Task: estimate the r2SCAN+rVV10 result for C on Se's site beside a vacancy of Se in the same plane in free-standing monolayer 2H-MoSe2 (remark: not checked against measurements).
Answer: formation energy when neutral (from graphite and solid Se) 6.19 eV

Q: What does rev-vdW-DF2 give for Mn on Pt's site in free-standing monolayer 1T-PtSe2 (remark: not checked against measurements)?
A: The formation energy when neutral (from α-Mn and fcc Pt) is -0.02 eV.

Q: What does rev-vdW-DF2 give for F on S's site beside a vacancy of S in the same plane in free-standing monolayer 2H-WS2 (remark: a lower bound, as the guest's own compounds aren't counted; not checked against measurements)?
A: The ΔEf, neutral charge state, W-rich, F supplied by F2 gas is 0.19 eV and the ΔEf, neutral charge state, S-rich, F supplied by F2 gas is 2.68 eV.

Q: What does rev-vdW-DF2 give for CO_S in free-standing monolayer 1T-SnS2 (remark: not checked against measurements)?
A: The formation energy when neutral (from graphite, O2 gas and α-S) is 0.45 eV.

Task: estimate the r2SCAN+rVV10 result for vacancy–substitutional complex V_S–Al_Mo in a freestanding 2H-MoS2 sheet (remark: not checked against measurements).
Answer: formation energy when neutral (from fcc Al, bcc Mo and α-S) 4.70 eV

Q: What does HSE06 give for Sb_S in free-standing monolayer 1T-ZrS2 (remark: a lower bound, as the guest's own compounds aren't counted; not checked against measurements)?
A: The neutral defect formation energy under Zr-rich conditions, with μ_Sb referenced to solid Sb is 0.72 eV and the neutral defect formation energy under S-rich conditions, with μ_Sb referenced to solid Sb is 3.37 eV.

Task: estimate the HSE06 result for an adatom of Sb on free-standing monolayer GaSe (remark: not checked against measurements).
Answer: formation energy in the neutral charge state (μ_Sb from bulk Sb) 2.46 eV

Q: What does rev-vdW-DF2 give for CH_S in free-standing monolayer 1T-PtS2 (remark: a lower bound, as the guest's own compounds aren't counted; not checked against measurements)?
A: The charge-neutral formation energy, Pt-rich limit, C from graphite, H from the H2 molecule is 2.37 eV and the charge-neutral formation energy, S-rich limit, C from graphite, H from the H2 molecule is 2.87 eV.

Q: What does rev-vdW-DF2 give for an adatom of Cr on free-standing monolayer phosphorene (remark: the same atoms are lower as another defect; not checked against measurements)?
A: The formation enthalpy of the neutral defect with respect to bcc Cr is 2.39 eV.

Q: What does rev-vdW-DF2 give for Sb_Se in free-standing monolayer 1T-SnSe2 (remark: depends on the cell's size; a lower bound, as the guest's own compounds aren't counted; not checked against measurements)?
A: The neutral defect formation energy under Sn-rich conditions, with μ_Sb referenced to solid Sb is 0.47 eV and the neutral defect formation energy under Se-rich conditions, with μ_Sb referenced to solid Sb is 0.87 eV.

Task: estimate the rev-vdW-DF2 result for Se_S point defect in unsupported puckered 2D GeS (remark: not checked against measurements).
Answer: E_f^0 referenced to solid selenium and α-sulfur 0.21 eV

Q: What does r2SCAN+rVV10 give for 1T-ZrSe2 (monolayer, free-standing), defect: N adatom (remark: the same atoms are lower as another defect; not checked against measurements)?
A: The E^f[D^0] with N2(g) as the reservoir is 2.99 eV.

Q: What does rev-vdW-DF2 give for an adatom of N on free-standing monolayer 1T-HfSe2 (remark: the same atoms are lower as another defect; not checked against measurements)?
A: The E^f[D^0] with N2(g) as the reservoir is 2.92 eV.

Task: estimate the HSE06 result for OH on Se's site in free-standing monolayer SnSe (puckered) (remark: not checked against measurements).
Answer: formation energy when neutral (from O2 gas, H2 gas and solid Se) -0.55 eV

Q: What does rev-vdW-DF2 give for Fe substituting for Te in free-standing monolayer 2H-MoTe2 (remark: a lower bound, as the guest's own compounds aren't counted; not checked against measurements)?
A: The E_form of the neutral defect, Mo-rich, Fe reference: bcc bulk is 2.96 eV and the E_form of the neutral defect, Te-rich, Fe reference: bcc bulk is 3.23 eV.

Q: What does HSE06 give for Ni on W's site beside an adatom of H in free-standing monolayer 2H-WSe2 (remark: a hybrid suits the metal reservoir poorly; not checked against measurements)?
A: The formation energy when neutral (from fcc Ni, H2 gas and bcc W) is 3.46 eV.